First-principles data

- hydroxylated α-Al2O3(0001), with 15.3 bridging OH per nm², surface O atom (bonded to H and 2 Al, and to Al of the adsorbate; donating 2 H bonds to O; 0.1 Å above the adsorbate-free surface's top heavy atom) beside the adsorbed product of the step O-AlMe2* + O3 → O-AlMe(OOOMe)* (earlier: AlMe3 monomer binds at O-H and loses Me as CH4), coverage 0.73 per nm²: r2SCAN ΔSCF on r2SCAN+rVV10 geometries (remark: its lab check passed, but had no case like this; the product may have lower forms) O 1s core-electron binding energy (CEBE) from the adsorbate-free substrate's vacuum level on a scale anchored to one measured line 536.27 eV, XPS chemical shift of O 1s from the substrate component 2.03 eV, O 1s initial-state shift vs. the substrate line 1.45 eV, final-state contribution to the O 1s core-level shift relative to the substrate peak 0.58 eV
- gas-phase dissociative ionization e⁻ + EtC≡CEt → CH3CH2CCCH2CH2⁺ (rearranged) + H + 2 e⁻, parent molecule: 3-hexyne: PBE0-D3(BJ)//ωB97X-D3(BJ) thermodynamic threshold (T = 0 K) 10.63 eV
- 2-atom Sn cluster on the W(110) surface, most stable structure located, not reacted with the substrate: RPBE (remark: the same calculation in r2SCAN+rVV10 missed its lab check) cluster binding energy per atom vs. separated adatoms on the surface (positive = bound) 0.10 eV, single-atom removal energy, referenced to an isolated adatom on the surface 0.20 eV, mean adsorption energy per atom relative to free atoms (positive = exothermic) 3.99 eV
- zinc-blende SiGe (F-43m), vacancy of Si, an ordered alloy, charge -3, spin 1/2, about C2v symmetry, nucleus: Si with 4 Ge at 2.40 Å, 6.23 Å from the atom with the most spin, mean of 4 alike: hybrid DFT (HSE06) integrated spin magnetization in the atom's Voronoi volume 0.008 electrons, s contribution to the site's PAW-sphere spin magnetisation 0.001 electrons, site-projected net spin of p character (PAW sphere) 0.003 electrons
- low-density a-InGaZnO4 (ρ = 4.75 g/cm³), O atom (bonded to 1 In, 1 Ga and 1 Zn; 2.80 Å from the defect) at interstitial H (charge -1; as a hydroxyl; nearest metals Zn at 2.5 Å, Zn at 2.5 Å, Zn at 3.2 Å, Ga at 3.6 Å and In at 3.6 Å): HSE06 on r2SCAN geometries (remark: such values missed their lab check; a learned potential made the glass; metals trap two of the electrons, and in HSE06 such forms are almost never as stable as charge +1) ¹⁷O quadrupolar coupling constant C_Q 3.88 MHz
- gas-phase dissociative ionization e⁻ + Mo(allyl)(CO)2 → Mo(allyl)(CO) + CO⁺ + 2 e⁻: ωB97M-V//ωB97X-D3(BJ) (remark: not checked against measurements; a ground state's spin is unsure) thermodynamic threshold (T = 0 K) 15.86 eV
- Si (Fd-3m), in uniaxial strain normal to (110), lateral lattice held: RPBE Cauchy stress at 18% tensile strain 18.8 GPa, Cauchy stress at 21% tensile strain 19.7 GPa, Cauchy stress at 24% tensile strain 20.2 GPa, Cauchy stress at 27% tensile strain 20.1 GPa, Cauchy stress at 30% tensile strain 19.8 GPa, Cauchy stress at 33% tensile strain 19.2 GPa
- gas-phase dissociative ionization e⁻ + InMe(NH2)2 → In(NH2)2⁺ + CH3 + 2 e⁻: CCSD(T)//ωB97X-D3(BJ) (remark: not checked against measurements) thermodynamic threshold (T = 0 K) 9.44 eV